Simulation summary

Within DFT-PBEsol, Ti2HfSiO8 (space group Pmm2) (keeping the HfTi2GeO8 lattice) is found to have a calculated direct gap Eg,dir of 1.967 eV.

Zn2FeCr (space group P4/mmm) was studied in PET-OMat-S (machine-learned potential) (remark: not the ground state), where its heat of formation equals 0.21 eV/atom.

GaZrSrSb (space group Amm2) (uniaxial strain ∥ [100]: -2%) was studied in DFT-PBE, where its volume per atom equals 27.6 Å^3/atom.

Within MACE-MPA-0 (machine-learned potential), Cu2O (space group Pn-3m) is found to have a minimum optical phonon frequency ω_min at the Γ point (imaginary modes negative) of 56.96 1/cm.